Compound & Space group & Theory & Interband ε2 (3 eV) & Interband ε2 (5 eV) \\
\hline
CoPt$_2$ intermetallic & P$\bar{3}$m1, No. 164 & r2SCAN & 15 & 5.6 \\